First-principles data

compound	space group	case	theory	average DOS within approximately ±0.4 eV of the Fermi level [states/eV per atom]
disilicon carbide (Si2C)	I41/amd	germanium incorporated on the carbon sublattice, 1 in 10	r2SCAN meta-GGA	0.105